1. RhCl3/(CH3)3CNH2 thermal ALD process for Rh on Rh(111), doses: 10 Pa for 2 s then 100 Pa for 10 s, with 5 s purges: a mean-field microkinetic model on RPBE//rev-vdW-DF2 (worse than guessing on published processes) (remark: this model missed its lab check; unlimited, CVD-like growth from an endless supply of gas) net areal density of Rh atoms added per cycle at 200 °C 2.0 atoms/nm², net areal density of Rh atoms added per cycle at 300 °C 40 atoms/nm², net areal density of Rh atoms added per cycle at 400 °C 960 atoms/nm²